Calculated properties

Crystal & Space group & System & experiment & Theory & Calculated band gap [eV] \\
\hline
CoN & Fm-3m & - & - & HSE06 hybrid DFT & 0.00 \\
RuCo3NiAg3 & P1 & P1 order with 40% unlike pairs & - & DFT (PBEsol) & 0.00 \\
InAl3N4 & Pm & +1% biaxial strain in the (001) plane & - & rev-vdW-DF2 & 2.09 \\
Nb$_{3}$Mn$_{5}$Co$_{3}$Ga & P3m1, no. 156 & - & - & vdW-DF-cx & 0.00 \\
Ge$_{4}$SO$_{7}$ & R3, no. 146 & - & - & HSE06 hybrid DFT & 1.31 \\
Ba$_{2}$ZnMoO$_{6}$ & Fm$\bar{3}$m, no. 225 & - & - & HSE06 hybrid DFT & 3.74 \\
MoCo$_{2}$Ti & I4/mmm, no. 139 & under 2.5 GPa pressure & - & DFT (PBEsol) & 0.00 \\
PbMgSe$_{2}$ & Pmc2$_{1}$, no. 26 & - & - & HSE06 hybrid DFT & 2.40 \\
Mo$_{3}$InO$_{9}$ & P6mm, no. 183 & ε_[0001] = +1.2%, uniaxial & - & vdW-DF-cx & 0.00 \\
CdMg3Zn4Se8 & P3m1 & - & - & DFT (PBEsol) & 1.16 \\
LaAu$_{6}$Si$_{2}$ & P4/mmm, no. 123 & +1.6% (001) biaxial strain & - & HSE06 hybrid DFT & 0.00 \\
HfMoS$_{2}$Te$_{2}$ & P3m1, no. 156 & - & - & HSE03 & 0.00 \\
Na$_{2}$InNiF$_{8}$ & P2/m, no. 10 & - & - & MS1 & 1.38 \\
Zr$_{3}$O & P6$_{3}$22, no. 182 & - & - & rSCAN & 0.00 \\
VAsSiO & Pmma & on the lattice of CrAsSiO & - & PBEsol+SOC & 0.00 \\
PtGeNiSi$_{3}$ & Pm, no. 6 & keeping the PtPdNiSi$_{3}$ lattice & - & HSE06 hybrid DFT & 0.00 \\
C$_{14}$H$_{14}$I$_{6}$Sn & Cc, no. 9 & - & - & HSE06 hybrid DFT & 1.61 \\
antiperovskite Sc$_{3}$InN & Pm$\bar{3}$m, no. 221 & ε$_{biax}$ = +2.4% in the (111) plane, all other strains zero & - & vdW-DF-cx & 0.00 \\
Na$_{3}$TeF & Pm$\bar{3}$m, no. 221 & +1.5% (001) biaxial strain & - & r2SCAN meta-GGA & 2.89 \\
Zr2WReS8 & Pmm2 & - & - & TPSS & 0.00 \\
Rb$_{2}$GeCl$_{4}$ & C2/m, no. 12 & - & - & RS-DDH & 4.74 \\
BP (boron monophosphide) & P6$_{3}$/mmc, no. 194 & +0.75% (0001) biaxial strain & unstrained BP (F-43m): band gap 2.0 eV (298 K) & r2SCAN meta-GGA & 0.92 \\
wolframite indium orthotantalate & - & - & - & HSE06 hybrid DFT & 5.30 \\
C$_{7}$H$_{6}$N$_{2}$ & P2$_{1}$, no. 4 & - & - & DFT-LDA & 3.32 \\
Fr$_{2}$KI$_{3}$ & P$\bar{3}$m1, no. 164 & P3m1 ordering, 33% unlike pairs & - & CAM-B3LYP & 7.10 \\
Hf2Ta2S5Se3 & P3m1 & - & - & r2SCAN+D3(BJ) & 0.00 \\
Ti$_{3}$Ga & Cmcm, no. 63 & - & - & HSE06 hybrid DFT & 0.00 \\
Mg3Pt2In2 & R-3m & on the lattice of Mg3Ni2In2 & - & DFT-LDA & 0.00 \\
chalcopyrite magnesium germanium diarsenide & - & +2.4% (100) biaxial strain & - & PBE0-1/3 & 2.46 \\
CuCr5Se8 & F-43m & - & - & WC & 0.00 \\
Cu$_{2}$Tl$_{2}$SiGeSe$_{8}$ & C2, no. 5 & keeping the Cu$_{2}$In$_{2}$SiGeSe$_{8}$ lattice & - & HSE06 hybrid DFT & 1.24 \\
CI$_{4}$ (tetraiodomethane) & I$\bar{4}$2m, no. 121 & ε_[110] = -0.8%, uniaxial & - & HSE06+D3 & 2.18 \\